When EuMnO2 (R-3m) is calculated with PET-OMat-S (machine-learned potential) (remark: not the ground state), the elastic stiffness constant C44 is 46.48 GPa, the polycrystalline Poisson's ratio ν (Hill average) is 0.330, the polycrystalline P-wave velocity is 4.834 km s⁻¹, the isotropic aggregate V_S is 2.436 km s⁻¹ and the θ_D from elastic constants is 338.0 K.

We ran GGA-PBE on a sheet of Cd2I2BrCl and found that its VBM depth below vacuum is 6.58 eV.